DFT results

Hf5CN4 (space group I4/m), at 6 GPa | PBEsol | density of states within about 0.2 eV of the Fermi energy: 0.259 states/eV per atom
InB3Sb4 (space group Cm) | r2SCAN | density of states within about 0.2 eV of the Fermi energy: 0.077 states/eV per atom
yttrium lutetium boride (Y3LuB4) (space group Cm), -1.6% (001) biaxial strain | r2SCAN+SOC | density of states within about 0.2 eV of the Fermi energy: 0.580 states/eV per atom
CrAsS4 (space group C2/m) | HSE06 | density of states within about 0.2 eV of the Fermi energy: 0.194 states/eV per atom | spin polarization near the Fermi level: 49.80 % | highest spin moment of any atom: 2.834 μ_B
intermetallic Sc2NbZn (space group P4/mmm) | r2SCAN+rVV10 | density of states within about 0.2 eV of the Fermi energy: 0.768 states/eV per atom | mean carrier speed at the Fermi energy: 3.339 10⁵ m/s
intermetallic ScTaAl4 (space group F-43m) | PBEsol | density of states within about 0.2 eV of the Fermi energy: 0.278 states/eV per atom | G_VRH: 98.22 GPa | VRH-averaged elastic modulus E: 233.0 GPa | elastic stiffness c11: 265.2 GPa | elastic stiffness c12: 53.02 GPa | elastic stiffness c44: 93.30 GPa
calcium rhodium boride (CaRh2B2) (space group Fddd) | PBEsol | density of states within about 0.2 eV of the Fermi energy: 0.191 states/eV per atom
YMn2Ga2C (space group P4/mmm), -3% uniaxial strain along [100] | HSE06 | density of states within about 0.2 eV of the Fermi energy: 0.290 states/eV per atom | spin polarization near the Fermi level: -0.67 % | highest spin moment of any atom: 3.267 μ_B | strain energy per atom: 8.329 meV/atom | uniaxial stress (tension positive): -6.123 GPa
PdCu5 (space group P-62m) | r2SCAN | density of states within about 0.2 eV of the Fermi energy: 0.330 states/eV per atom | orientationally averaged unscreened plasma frequency: 7.454 eV | intraband plasma frequency ωp (E ∥ ab): 7.711 eV | ωp ∥ c: 6.912 eV | direction-averaged ρλ: 8.017 10⁻¹⁶ Ω m² | product of resistivity and electron mean free path in the ab plane: 7.422 10⁻¹⁶ Ω m²
HfPtS3Te (space group P3m1) | r2SCAN+rVV10 | density of states within about 0.2 eV of the Fermi energy: 0.174 states/eV per atom
intermetallic LaPt2Sn2 (space group I4/mmm) | HSE06 | density of states within about 0.2 eV of the Fermi energy: 0.340 states/eV per atom
hafnium vanadium gallium carbide (HfV3Ga2C2) (space group P3m1), lattice fixed to that of HfV3Al2C2 | PBEsol | density of states within about 0.2 eV of the Fermi energy: 0.488 states/eV per atom